DFT results

Task: estimate the ωB97M-V//ωB97X-D3(BJ) result for the gas-phase dissociative electron attachment e⁻ + AlHMe2 → AlMe2⁻ + H (remark: not checked against measurements).
Answer: thermodynamic threshold energy at 0 K 2.76 eV

Q: What does B2GP-PLYP-D3(BJ)//ωB97X-D3(BJ) give for the gas-phase dissociative electron attachment e⁻ + Si2H5Cl → SiH2Cl⁻ + SiH3 (parent molecule: chlorodisilane) (remark: not checked against measurements)?
A: The thermodynamic threshold energy at 0 K is 1.47 eV.